First-principles data

HfZrS3Se (C2/m), two-dimensional crystal, layer count 5; DFT-LDA; ionization potential: 6.20 eV
Ga3NP2 (Imm2), (0 1 0)-oriented surface, t_film = 16.4 Å; r2SCAN meta-GGA; ionization potential: 5.50 eV
KZnP (P63/mmc), (11-20)-oriented surface, t_film = 6.1 Å; GAM; ionization potential: 3.86 eV
BaAg2SnS2Se2 (C2), (1 0 0)-oriented surface, t_film = 8.2 Å; vdW-DF-C09; ionization potential: 5.32 eV
MgSbSe2Br, (110) film, about 11 Å thick (on the ordered crystal's own axes), with I for the outermost Br; r2SCAN meta-GGA; ionization potential: 6.03 eV
Ca2AsI (R-3m), (11-20)-oriented surface, t_film = 6.5 Å; HISS+SOC; ionization potential: 4.05 eV
TlCrO2Cl2 (Pmm2), sheet, 1 layer; HSE06 hybrid DFT (remark: doubtful); ionization potential: 8.05 eV
Al2V2O7 (C2/c), (001) surface, 4.8 Å film; HSE06 hybrid DFT; ionization potential: 6.92 eV
K2Pt (Fm-3m), (1 1 1)-oriented surface, t_film = 8.6 Å; r2SCAN meta-GGA; ionization potential: 2.85 eV
BaAl2S4, (100) slab, thickness ≈ 8 Å, indices referred to the ordered cell, O substituted for the outermost S; HSE06 hybrid DFT; ionization potential: 6.33 eV
Li4UO5 (I4/m), (1 1 0)-oriented surface, t_film = 14.2 Å; HSE06 hybrid DFT; ionization potential: 6.44 eV
Cd2Zn3S5 (C2), (100) surface, 17.6 Å film; HISS; ionization potential: 6.64 eV
SC16 GaAs (Pa-3), (0 0 1)-oriented surface, t_film = 6.9 Å; r2SCAN meta-GGA; ionization potential: 5.49 eV [measured: GaAs (F-43m): ionisation energy 5.55 eV ((001) face, c(2x8) reconstruction, work function plus Fermi level position)]
Pb2SeO4F2 (C2/c), (0 0 1)-oriented surface, t_film = 8.3 Å; DFT-LDA; ionization potential: 6.41 eV
CsBC2F8 (P21/m), (010) surface, 11.3 Å film; r2SCAN meta-GGA; ionization potential: 7.73 eV
BiAlO3 (Pcca), (0 0 1)-oriented surface, t_film = 9.8 Å; r2SCAN meta-GGA; ionization potential: 5.56 eV
ordered GaTe0.5S0.5, two-dimensional crystal; r2SCAN meta-GGA; ionization potential: 5.74 eV
AgCuIn2Te4 (I-42m), (1 0 0)-oriented surface, t_film = 12.6 Å; r2SCAN meta-GGA; ionization potential: 5.29 eV
RbHgBiBr6 (P312), (11-20)-oriented surface, t_film = 3.7 Å; mBEEF; ionization potential: 6.87 eV
ordered GaP0.5As0.5 (P21/m), (0 1 0)-oriented surface, t_film = 17.6 Å; r²SCAN+SOC; ionization potential: 5.01 eV
InGa3P3As (R3m), (11-20) surface, 7.9 Å film; DFT (PBEsol); ionization potential: 5.23 eV
RhPSe (P213), (1 1 0)-oriented surface, t_film = 8.2 Å; AM05; ionization potential: 4.41 eV
celestine (SrSO4) (Pnma), (001) surface, 3.4 Å film; r2SCAN meta-GGA; ionization potential: 7.03 eV
SnHfSe3 (P21/m), two-dimensional crystal, 1 monolayer; HSE06 hybrid DFT; ionization potential: 5.26 eV
SbGaTe3 (P21/m), two-dimensional crystal, layer count 2; SCAN+rVV10; ionization potential: 4.86 eV
Ba2HfOS3 (Immm), (0 1 0)-oriented surface, t_film = 12.4 Å; HSE06 hybrid DFT; ionization potential: 4.73 eV
As2Se3, S dopant on a Se site (3-fold site) in a sheet, on 1 of 27 sublattice sites; PBEsol+D3; ionization potential: 5.36 eV
InAl2NP2 (I-4m2), (1 0 0)-oriented surface, t_film = 9.4 Å; HSE06 hybrid DFT; ionization potential: 5.21 eV
Na4HgP2 (R-3m), (11-20) surface, 5.0 Å film; DFT (PBEsol); ionization potential: 3.00 eV
Sr2ZnO2I2 (I4/mmm), two-dimensional crystal, 1 monolayer; HSE06+D3; ionization potential: 6.16 eV
Cs2GeI4 (I4/mmm), (1 0 0)-oriented surface, t_film = 5.8 Å; HSEsol; ionization potential: 5.27 eV
ZnMoN2 (P63/mmc), (11-20)-oriented surface, t_film = 5.8 Å; r2SCAN meta-GGA; ionization potential: 4.03 eV